DFT results

At the DFT-r2SCAN level, TaO2(OH) (P1) shows an atomic volume of 11 Å³ per atom.

At the DFT-r2SCAN level, ZnH2Se2O6 (#14) shows an electron mass 3° off the a-axis of 1.7 m0, an electron mass parallel to the b-axis of 2.7 m0 and an electron m* at 3° relative to the a–b plane normal of 3.2 m0.

At the DFT-r2SCAN level, the V-Cu-Zn compound VCuZn3 (#12) shows an atomic volume of 13 Å³ per atom.

At the DFT-r2SCAN level, InY6P2S3 (#12) shows a per-atom electron population of the occupied Y(4d) states of 2.0, a per-atom electron population of the occupied In(5s) states of 1.2, an occupied In 5s band center relative to the Fermi level of -5.59 eV, a per-atom electron population of the occupied In(5p) states of 2.4, an occupied In 5p band center relative to the Fermi level of -1.24 eV and a per-atom electron population of the occupied P(3p) states of 4.0.

At the DFT-r2SCAN level, the palladium platinum telluride Pd4Pt4Te (#139) shows a per-atom electron population of the occupied Pd(4d) states of 9.3, an occupied Pd 4d band center relative to the Fermi level of -2.80 eV, a per-atom electron population of the occupied Pt(5d) states of 9.0, an occupied Pt 5d band center relative to the Fermi level of -3.08 eV, a per-atom electron population of the occupied Te(5s) states of 1.8 and an occupied Te 5s band center relative to the Fermi level of -12.51 eV.

At the DFT-HSE06 level, the potassium lead zirconium oxide K2PbZr3O8 (#160) shows a calculated minimum direct energy gap of 5.00 eV, a calculated band gap including spin-orbit coupling of 4.63 eV and a calculated SOC-corrected minimum direct gap of 4.69 eV.

At the r2SCAN+SOC level, SrMoCoP2 (I-4m2) shows a magneto-crystalline anisotropy energy density K_MCA of 0.25 MJ/m³ and an E_MCA of 0.14 meV per magnetic atom.

According to r2SCAN+U shifted to the HSE06 gap, CoAsO2Cl (#11) has a direct absorption onset at α = 1 μm⁻¹ of 4.10 eV, a calculated offset of the absorption onset above the band gap of 0.34 eV, a direct absorption onset at α = 10 μm⁻¹ of 5.06 eV, an optical absorption coefficient for vertical transitions at a wavelength of 589 nm of 0.00 per μm and a theoretical maximum power conversion efficiency of a 0.5 μm thick solar cell from direct absorption of 0.1 %.

At the DFT-r2SCAN level, the tantalum chromium phosphide TaCrP (#129) shows an imaginary part of the dielectric constant due to interband transitions at 0.5 eV of 64, an imaginary part of the dielectric constant due to interband transitions at 0.75 eV of 52, an imaginary part of the dielectric constant due to interband transitions at 1 eV of 41, an imaginary part of the dielectric constant due to interband transitions at 1.25 eV of 38, an imaginary part of the dielectric constant due to interband transitions at 1.5 eV of 37 and an imaginary part of the dielectric constant due to interband transitions at 2 eV of 27.

At the DFT-r2SCAN level, the Pd-Cu-Ag-Au compound Pd2Cu2AgAu2 (#12) shows an ε′(633 nm) of -8.2 and an Im(ε) at 633 nm of 14.

At the r2SCAN+rVV10 level, the cesium lithium americium bromide Cs2LiAmBr6 (#225) shows an electron DOS effective mass of 2.7 m0, an effective density of states in the conduction band at room temperature of 1.1e+20 cm⁻³, an energy of the next same-spin conduction band above the lowest conduction band of 3.50 eV, an energy of the opposite-spin conduction band minimum above the CBM of 2.67 eV, an effective mass (holes) of 3.3 m0 and a valence band DOS mass of 5.9 m0.

According to r2SCAN+rVV10, Ni2TaTeSe (#62) has an average Ni Bader charge of -0.38 e, an average Ta Bader charge of 1.51 e, an average Te Bader charge of -0.09 e and an average Se Bader charge of -0.67 e.